DFT results

| compound | symmetry | system | theory | remark | lowest resonance frequency in phonon scattering from the phase shifts, including broad resonances [THz] |
|---|---|---|---|---|---|
| indium gallium zinc oxide (ZnInGaO4) | R3m | As_Ga center, ordered model, charge q = 0 | r2SCAN + T-matrix | not checked against measurements; the real, disordered material conducts heat much less well; rough, as an atom is too loosely held to be harmonic | 1.8 |